Calculated properties

formula; symmetry; method; result
Ag4AuGa4; I4/mmm; r²SCAN; "n(Ag 4d) per atom summed over filled states 9.8; centre of gravity of the occupied Ag 4d states with respect to the Fermi energy -5.26 eV; n(Au 5d) per atom summed over filled states 9.7; centre of gravity of the occupied Au 5d states with respect to the Fermi energy -4.79 eV; n(Ga 4s) per atom summed over filled states 1.3; centre of gravity of the occupied Ga 4s states with respect to the Fermi energy -5.98 eV"
USc2Tl2Te6; C2/m; r2SCAN+rVV10; "n(Tl 6s) per atom summed over filled states 1.9; normalized first moment of the occupied Tl 6s projected density of states about the VBM -4.90 eV; n(Tl 6p) per atom summed over filled states 1.1; n(Sc 3d) per atom summed over filled states 1.7; normalized first moment of the occupied Sc 3d projected density of states about the VBM -2.09 eV; n(U 6d) per atom summed over filled states 2.5"